DFT results

Calculations on Ca at the Cu position (Ca(Cu)) in cubic Cu3N (1 out of 24) with SG4 (remark: doubtful) yield a computed highest occupied to lowest unoccupied eigenvalue gap of 0.000 eV.
With r2SCAN, we obtain for Sn at the Zn position (Sn(Zn)) in orthorhombic perovskite GeO3Zn (1 out of 8) a unit cell dimension a of 5.139 Å, a cell length b of 7.359 Å, a cell length c of 5.054 Å, an average nearest-neighbor distance at the 4-coordinate dopant site of 2.302 Å and a ΔV/V (per-atom volumes) of 3.190 %.
Calculations on neutral Ge on the As site (Ge(As)) in AsGeLa2Ni2 in P-6m2 (24-atom supercell) with PBEsol yield a near-Fermi-level density of states (DOS, window half-width ≈ 0.4 eV) of 0.778 states/eV per atom.
With r²SCAN+D3(BJ)-ATM, we obtain for Cu at the Mg position (Cu(Mg)) in F6MgTi in Fm-3m (1 out of 8) a ΔE_sub of 6.82 eV.
With PET-OMat-S (machine-learned potential), we obtain for neutral Pt on the Ag site (Pt(Ag)) (next to 8 Ag and 4 Pt) in Ag5Pt7 in P2/m (supercell size: 24 atoms, chemical potential limit: Pt-rich) an E_f of 0.25 eV.
Calculations on H2HfTe in R3m with sX-LDA yield a computed minimum direct band gap of 0.971 eV.
With r2SCAN, we obtain for Co2MnTa(1 1 0) surface in Fm-3m (t_film = 4.2 Å) a near-Fermi-level density of states (DOS, window half-width ≈ 0.2 eV) of 0.865 states/eV per atom, a near-EF spin polarization of -22.47 % and a largest on-site spin moment of 3.840 Bohr magnetons.
With HSE06, we obtain for a neutral vacant Ga site (Va(Ga)) in a sheet of BGaNP (32-atom supercell) a computed largest energy gap near the Fermi level of 0.463 eV, a computed highest occupied to lowest unoccupied eigenvalue gap of 0.291 eV and a largest on-site spin moment of 0.374 Bohr magnetons.
Calculations on an ultrathin sheet of HfTe6Ti2 in P-31m (layer count 2) with r²SCAN+D3(BJ) yield an average nearest-neighbour interatomic distance of 2.789 Å, a thickness between the outermost atoms of 10.12 Å and an avg. interlayer spacing of 6.680 Å.
Calculations on BaMo3Te3 in P6_3/m with r²SCAN+SOC yield a volume of 26.5 Å³/atom.
Calculations on Se substituting for Sb (site 2 of 8) in Ga5Al3Sb8 in Cm (1 in 24) with HSE06 yield a computed largest energy gap near the Fermi level of 0.364 eV and a computed highest occupied to lowest unoccupied eigenvalue gap of 0.000 eV.
With HSE06, we obtain for Al5MnPd4(1 1 0) surface in P4/mmm (t_film = 8.5 Å) (remark: doubtful: it includes the strain energy of another functional's geometry) a surface energy per unit area of 1.14 J/m^2.